Computed values

With r2SCAN, we obtain for a Ga atom (neighbours O at 1.86, 1.89 and 1.93 Å; H at 1.53 Å; nearest metal Ga at 3.12 Å; 1.53 Å from the defect) at interstitial H (charge -1; as H on metal; nearest metals Ga at 1.5 Å, Ga at 2.7 Å, Ga at 2.8 Å, Ga at 2.9 Å and Ga at 3.1 Å) in a-In-Ga-O (cation ratio In:Ga = 1:5) (remark: such values missed their lab check; a learned potential made the glass; usually not the lowest form at this charge) a C_Q(⁷¹Ga) of -28.9 MHz and an electric-field-gradient (EFG) asymmetry η of 0.33.